First-principles data

crystal & system & theory & remark & r(Pb–Se) at the 5-coordinate Pb site [Å] & distance from 5-fold coordinated lead to the nearest tellurium atom [Å] & longest Pb–Te contact around Pb in 5-fold coordination [Å] & distance from 5-fold coordinated tin to the nearest selenium atom [Å] & longest Sn–Se contact around Sn in 5-fold coordination [Å] & r(Sn–Te) at the 5-coordinate Sn site [Å] \\
\hline
an SnS-type monolayer of PbSnSeTe (Sn and Se above, Pb and Te below) & relaxed from a polar start & r²SCAN+rVV10 & not checked against measurements; another form is lower than the polar one & 2.78 & 3.13 & 3.30 & 2.85 & 3.61 & 2.93 \\